Simulation summary

Compound  Symmetry  System  Theory  Remark  Result
surface step RuH₂(PF₃)₃(ads) → RuH₂(PF₃)₂(ads) + PF₃(ads) on CsCl-structured RuSi(110) with mixed Ru/Si termination  -  -  r²SCAN+rVV10//rev-vdW-DF2  this method puts whole depositions too far uphill  reaction energy E_rxn, non-interacting separate adsorbates -0.60 eV
lone nickel adatom on otherwise adsorbate-free β-Si₃N₄(0001)  -  unreacted with the surface  rev-vdW-DF2  the same calculation in r2SCAN+rVV10 missed its lab check; the program warned about an electronic state; the surface is metastable, as it has a lower form  single-atom adsorption strength relative to the gas-phase atom (higher = more strongly bound) 4.53 eV
periodic (111) heterostructure of alternating SrTiO₃ and SrSnO₃ perovskite layers  -  2 then 2 cation planes per repeat, zero-stress cell, Pc (No. 7)  r²SCAN+rVV10  not checked against measurements  mean Sr–X distance (X = bonded atom) 2.719 Å; smallest nearest-neighbor distance around Sr 2.514 Å; effective coordination number (ECN) of strontium 10.0; maximum displacement d_max of Sr from its ideal site 0.14 Å; mean Ti–X distance (X = bonded atom) 1.965 Å; smallest nearest-neighbor distance around Ti 1.943 Å
adsorbed ClF₃ on amorphous InGaZnO₄ at an OH coverage of 6.9 groups per nm²  -  coverage 0.86 per nm², reacted: split into OF2Cl (with O from the surface, on In) and F (on In), 1 Cl-F bond opened  r²SCAN+rVV10  not checked against measurements; one small patch, and a learned potential made the glass; the surface is metastable, as it has a lower form; other products may be lower  reactive adsorption energy from the gas (negative if exothermic) -2.45 eV
C (carbon)  Fd3̄m  30° Shockley partial dislocation, Burgers vector 1/6⟨112⟩, line along ⟨110⟩, glide plane (111), core structure: glide set, with its core atoms paired along the line, dipole array with cores 11 Å apart  DFT (r2SCAN)  not checked against measurements  min. core bond angle 91 °; maximum bond angle at the dislocation core 125 °; lowest Voronoi volume change per atom with respect to the bulk, dislocation core -6.0 %; max. ΔV/V_bulk of the atomic Voronoi cells at the core 9.7 %
P at the Σ5 (001) twist grain boundary in fcc Cu  -  1.56 solute atoms per nm²  RPBE  the same calculation in r2SCAN missed its lab check  segregation energy at the most stable site, relative to the most stable site in bulk Cu (negative = bound) -0.44 eV
Mo at the (10-12)[1-210] symmetric tilt grain boundary in hcp Ru  -  one solute atom per 0.69 nm²  DFT (r2SCAN)  this method missed its lab check  E_seg,min (from a bulk Ru substitutional site, negative if bound) -0.26 eV
monoclinic (P21/c) ZrO2 with Co on 3.12% of the cation sites and compensating vacancies on 1.56% of the O sites  -  stress-free, one quasi-random Zr31CoO63 cell  HSE06 on r²SCAN+rVV10 geometries  not checked against measurements  theoretical band gap (counting any defect levels) 4.38 eV